Simulation summary

Q: What does HSE06 give for a vacancy of Hf next to a vacancy of O in monoclinic HfO2 (P21/c) (on the O site with 3 Hf neighbours at a mean 2.08 Å, net spin 1 μB at charge -1 and 0 μB at charge -2) (remark: one charge is never the lowest (negative U))?
A: The ε(-/2-) − Ev is 1.49 eV and the Ec − ε(-/2-) is 4.23 eV.

Task: estimate the PBEsol result for B diffusion along the Σ9 (221)[1-10] symmetric tilt grain boundary in fcc Rh (remark: the same calculation in r2SCAN missed its lab check).
Answer: excess energy of B on a substitutional site over the most favorable B configuration there 1.23 eV and energy of B in the interstitial position above its ground-state configuration there 0.00 eV

Task: estimate the HSE06 result for the (Vac_Ga–N_P) defect complex in gallium(III) phosphide (charge -1, spin 1, about C3v symmetry, nucleus: P with 3 Ga at 2.34 to 2.36 Å, with the most spin, mean of 3 alike).
Answer: atomic spin population (Voronoi partitioning) 0.469 electrons, s-orbital spin population in the atom's PAW sphere 0.029 electrons, p-orbital spin population in the atom's PAW sphere 0.249 electrons and d contribution to the site's PAW-sphere spin magnetisation -0.001 electrons

Q: What does PBEsol on HSE06 geometries give for the (C_B–C_B) defect complex in zinc-blende boron nitride (net charge +1, electron spin 1/2, roughly Cs local symmetry)?
A: The N↑ − N↓ summed over all B atoms is 0.20 electrons, the N↑ − N↓ summed over all C atoms is 0.53 electrons and the N↑ − N↓ summed over all N atoms is 0.27 electrons.

Q: What does HSE06 on r2SCAN geometries give for an O atom (bonded to 2 In and 2 Zn; 2.41 Å from the defect) at interstitial H (charge -1; as H on metal; nearest metals Zn at 1.8 Å, In at 1.9 Å, In at 2.3 Å, Zn at 2.8 Å and Zn at 3.2 Å) in amorphous oxide of In and Zn in the atomic ratio 1:2 (remark: such values missed their lab check; a learned potential made the glass; usually not the lowest form at this charge; includes a lasting rearrangement of the glass)?
A: The oxygen-17 quadrupolar coupling C_Q is 2.90 MHz.

Q: What does LAK ΔSCF on r2SCAN geometries give for an O atom (neighbours Ga at 1.85 Å (which has 5 O), Ga at 1.87 Å (4 O), Ga at 1.95 Å (5 O); 2.57 Å from the defect) at an O vacancy holding one H (charge -1; as H on metal; the missing O was bonded to 3 Ga; nearest metals Ga at 1.7 Å, Ga at 1.7 Å, Ga at 2.0 Å, Ga at 3.3 Å and Ga at 3.3 Å) in Ga2O3 in the amorphous state (remark: not checked against measurements; a learned potential made the glass; metals trap two of the electrons; without the cell's charged background, about 0.2 eV higher per unit of positive charge)?
A: The O 1s core-level binding energy shift relative to the O average in the defect-free film is -0.12 eV.

Task: estimate the rev-vdW-DF2 result for the band of the O-H stretch of weakly hydrogen-bonded OH bonded to Si (one mode per cell) at the reacting site before the step Al-O-H* + Hf(NMe2)4 → Al-O-Hf(NMe2)3* + HNMe2 (earlier: AlMe3 monomer binds at O-H and loses Me as CH4, then H2O replaces the grafted group's Me with OH, releasing CH4 (twice)) on (101)-oriented alpha-cristobalite SiO2 with 4.9 Q3 Si-OH surface sites per nm² (cell area 1.6 nm²) (remark: not checked against measurements).
Answer: IR intensity per cell from the dynamic dipole normal to the surface 64 km/mol

Q: What does r2SCAN give for a Zn atom (bonded to 4 O; 2.63 Å from the defect) at interstitial H (charge -1; as a hydroxyl; nearest metals Zn at 2.5 Å, Zn at 2.5 Å, Zn at 2.6 Å, Zn at 2.6 Å and Zn at 2.9 Å) in amorphous oxide of Ga and Zn in the atomic ratio 1:5 (remark: not checked against measurements; a learned potential made the glass; it may ionize in a larger cell; metals trap two of the electrons, and in HSE06 such forms are almost never as stable as charge +1; includes a lasting rearrangement of the glass; without the cell's charged background, about 0.2 eV higher per unit of positive charge; with the core hole its sign may differ)?
A: The initial-state contribution to the Zn 1s binding energy shift from the average over Zn atoms in the defect-free film is 0.38 eV and the initial-state contribution to the Zn 1s binding energy shift, referenced to the same atom with no defect present is 0.06 eV.

Q: What does PBEsol give for Th substituting for Ir at the Σ5 (310)[001] symmetric tilt grain boundary in fcc Ir (one Th atom per 0.23 nm² of boundary, pulled along its normal at 0 K with the lateral lattice held, 44-site bicrystal 3.9 Å across at its narrowest with boundaries 14 Å apart, strain counted from the clean bicrystal's length, tension positive)?
A: The normal traction at 0% strain is -12.3 GPa, the normal traction at 3% strain is 4.1 GPa, the normal traction at 6% strain is 16.4 GPa, the normal traction at 9% strain is 24.0 GPa, the normal traction at 12% strain is 25.9 GPa and the normal traction at 12.75% strain is 26.4 GPa.

Task: estimate the r2SCAN result for an O atom (bonded to 1 In, 1 Ga and 2 Zn at 1.92 to 2.25 Å) in amorphous 1:3:6 indium-gallium-zinc oxide (pristine structure from quench run 6) (remark: such values missed their lab check; a learned potential made the glass; the sign means little, as η is near 1).
Answer: oxygen-17 quadrupolar coupling C_Q -2.42 MHz and η (EFG) 0.98

Q: What does rev-vdW-DF2 give for the band of the symmetric Mo-C stretch of C bonded to three Mo and O (one mode per cell) at the reacting site after the step Ru(dmbd)(CO)3 → Ru(dmbd)(CO)2* + CO* (dmbd = 2,3-dimethylbutadiene) on clean (110) surface of molybdenum (cell area 1.1 nm²) (remark: such values missed their lab check in r2SCAN+rVV10; the product may have lower forms)?
A: The harmonic frequency is 517 1/cm.

Q: What does TASK give for interstitial oxygen close to the interface of a-HfO2 on 1L MoS2 (layer: amorphous HfO2, distance from interface 2: 3.7 Å, bonded atoms: 1 Hf + 1 O (charge +1), 3 Hf (charge -2)) (remark: one site in one model; a metastable level in HSE06; the defect moves or rebonds away from this site; not converged with the cell's size; its depth differs with its charge; the same calculation in HSE06 missed its lab check)?
A: The energy separation from the monolayer MoS2 VBM up to the (0/-1) transition level is 1.56 eV.